Calculated properties

HSE03 run on Nb3Pd2 (I4/mmm) finished: computed energy band gap = 0.00 eV
DFT (LDA) run on SSe5Sn2Ta (P3m1), -2.25% biaxial strain in the (0001) plane, other dimensions held finished: density of states within about 0.2 eV of the Fermi energy = 0.259 states/eV per atom
r2SCAN-L run on AsIn3N2 (I-4m2) finished: density of states within about 0.2 eV of the Fermi energy = 0.163 states/eV per atom
DFT-PBEsol run on Pr2SiZn (P4/mmm) finished: D_calc = 7.046 g cm⁻³, average nearest-neighbor distance = 3.073 Å, a-axis length = 4.803 Å, lattice constant c = 3.834 Å, average distance from the Pr site to its 14 nearest neighbors = 3.274 Å
PET-OMAD-S (machine-learned potential) run on V3Sb (Cmcm) finished: enthalpy of formation = -0.13 eV per atom
PET-OMat-S (machine-learned potential) run on HfZrNi2Au (Cmmm) finished: volume per atom = 16.3 Å3/atom
DFT-r2SCAN run on Al3Cu3Ir2 (P3m1) finished: density of states within about 0.2 eV of the Fermi energy = 0.313 states/eV per atom
DFT-r2SCAN run on Cd4PbTe5 (R-3m), at 1.5 GPa finished: volume per atom = 28.5 Å3/atom